Computed values

## 2H-molybdenum diselenide, substitutional Al impurity at the Mo site
r²SCAN+rVV10 results
aluminum Bader net charge at a total defect charge of 0: 2.25 e
aluminum Bader net charge at a total defect charge of -1: 2.25 e
aluminum Bader net charge at a total defect charge of -2: 2.27 e
aluminum Bader net charge at a total defect charge of -3: 2.28 e

## α-tin monoxide (P4/nmm), substitutional Al impurity at the Sn site
r²SCAN+rVV10 results
aluminum Bader net charge at a total defect charge of +1: 2.51 e

## amorphous AlF3, top Al atom (originally bonded to 5 F) carrying 1 Br (the surface has 1 F fewer), 1.39 nm² cell
r²SCAN+rVV10 results
remark: one site of one small amorphous model
Al Bader charge: 2.59 e
outward relaxation of the Al atom: 0.03 angstrom
shortest Al-surface bond distance, d_min: 1.80 angstrom
remaining surface coordination of the Al atom, ligands excluded: 4

## Al_N in an amorphous-HfO2 stack with TiN(001) electrodes on both sides, 2.6 Å from the electrode surface plane at interface 1, coordinated by 5 Ti, 8.6×10¹³ cm⁻²
LAK results
remark: one site in one model; the defect moves or rebonds away from this site
Bader charge on Al: 2.50 e

## clean α-Al2O3(0001), top Al atom (originally bonded to 3 O) carrying 1 CF3COO (the surface has 1 H on its O atoms), lateral cell area of 1.37 nm²
r²SCAN+rVV10 results
Al Bader charge: 2.59 e
total Bader charge of the ligands: -0.90 e
outward relaxation of the Al atom: 0.41 angstrom
shortest Al-surface bond distance, d_min: 1.72 angstrom
remaining surface coordination of the Al atom, ligands excluded: 3

## Al-for-Ti substitution in a monoclinic ZrO2(010) stack with TiN(001) electrodes on both sides and 5.5 extra O per nm², at interface 1, 1.0 Å away from the last atomic plane of the electrode, bonded to 5×N and 1×O, 9.2×10¹³ cm⁻²
HSE results
remark: one site in one model; the defect moves or rebonds away from this site
Bader charge on Al: 2.52 e

## one Al atom replacing W in the W(110)/a-Al2O3/W(110) structure with 6.2 added O per nm², in the interfacial atomic layer of the electrode at interface 1, 2 O and 6 W nearest neighbours, areal density 8.8×10¹³ cm⁻²
LAK results
remark: one site in one model; unstable Bader basins
Bader charge on Al: 1.77 e

## macedonite (lead titanate), substitutional Al impurity at the Ti site
r²SCAN results
aluminum Bader net charge at a total defect charge of -1: 2.58 e

## trigonal lithium niobate, substitutional Al impurity at the Li site
r²SCAN results
aluminum Bader net charge at a total defect charge of +2: 2.60 e

## c-boron arsenide, Al interstitial defect
r²SCAN results
aluminum Bader net charge at a total defect charge of +3: 2.42 e
aluminum Bader net charge at a total defect charge of +2: 2.31 e
aluminum Bader net charge at a total defect charge of +1: 2.22 e

## carbon (Fd-3m), substitutional Al impurity
r²SCAN results
aluminum Bader net charge at a total defect charge of +1: 2.41 e
aluminum Bader net charge at a total defect charge of 0: 2.42 e
aluminum Bader net charge at a total defect charge of -1: 2.42 e

## amorphous AlOF, top Al atom (originally bonded to 4 F and 2 O) carrying 1 I (the surface has 1 F fewer), in a rebuilt form of the surface, 1.39 nm² cell
r²SCAN+rVV10 results
remark: one site of one small amorphous model
Al Bader charge: 2.57 e
outward relaxation of the Al atom: 0.02 angstrom
shortest Al-surface bond distance, d_min: 1.81 angstrom
remaining surface coordination of the Al atom, ligands excluded: 5

## Al on Ti's site in a stack of amorphous HfO2 and amorphous SiO2 between TiN(001) electrodes with 1.7 more O per nm², in the electrode's outer plane at interface 1 (with the amorphous HfO2), at a site bonded to 5 N + 1 O, 8.6×10¹³ per cm²
GGA-PBEsol results
remark: one site in one model
Bader charge on Al: 2.48 e

## Al on W's site in a stack of orthorhombic Hf0.5Zr0.5O2 between W(001) electrodes, in the interfacial atomic layer of the electrode at interface 1, 2 Hf and 8 W nearest neighbours, areal density 7.5×10¹³ cm⁻²
HSE results
remark: one site in one model
Bader charge on Al: 0.49 e

## tetragonal zirconia, substitutional Al impurity at the Zr site
r²SCAN results
remark: this charge state isn't settled
aluminum Bader net charge at a total defect charge of +3: 2.59 e
aluminum Bader net charge at a total defect charge of +2: 2.59 e
aluminum Bader net charge at a total defect charge of +1: 2.59 e
aluminum Bader net charge at a total defect charge of -1: 2.58 e

## rutile tin dioxide, substitutional Al impurity at the Sn site
r²SCAN results
aluminum Bader net charge at a total defect charge of +1: 2.60 e
aluminum Bader net charge at a total defect charge of 0: 2.61 e
aluminum Bader net charge at a total defect charge of -1: 2.60 e

## Al-for-N substitution in a metal-insulator-metal structure of orthorhombic Hf0.5Zr0.5O2 with TiN(111) contacts, electrode surface layer at interface 1, local coordination 6×Ti, areal concentration 6.3×10¹³ cm⁻²
GGA-PBEsol results
remark: one site in one model; the defect moves or rebonds away from this site; includes another atom's leaving its site
Bader charge on Al: 0.60 e

## Al on Ti's site in a stack of amorphous Ta2O5 between TiN(001) electrodes with 5.2 more O per nm², in the electrode's outer plane at interface 1, at a site bonded to 5 N + 1 O, 8.6×10¹³ per cm²
GGA-PBEsol results
remark: one site in one model
Bader charge on Al: 2.47 e

## indium gallium zinc oxide (R3m), substitutional Al impurity at the Ga site
r²SCAN results
aluminum Bader net charge at a total defect charge of 0: 2.59 e

## Al on Ru's site in a stack of amorphous Al2O3 between Ru(0001) electrodes, in the interfacial atomic layer of the electrode at interface 1, 1 O and 9 Ru nearest neighbours, areal density 10.5×10¹³ cm⁻²
GGA-PBEsol results
remark: one site in one model
Bader charge on Al: 1.96 e

## HZO (P-1), substitutional Al impurity at the Zr site, alloy with ordered site occupancies
r²SCAN results
aluminum Bader net charge at a total defect charge of +1: 2.60 e
aluminum Bader net charge at a total defect charge of -1: 2.59 e

## zincblende indium phosphide, substitutional Al impurity at the In site
r²SCAN+rVV10 results
aluminum Bader net charge at a total defect charge of 0: 2.19 e

## tetragonal BaTiO3 (P4mm), Al on Ti's site
r²SCAN results
remark: the perfect host is probably unstable at 0 K
aluminum Bader net charge at a total defect charge of +1: 2.59 e
aluminum Bader net charge at a total defect charge of -1: 2.58 e

## rhombohedral bismuth telluride (R-3m), substitutional Al impurity at the Bi site
r²SCAN+rVV10 results
aluminum Bader net charge at a total defect charge of 0: 1.82 e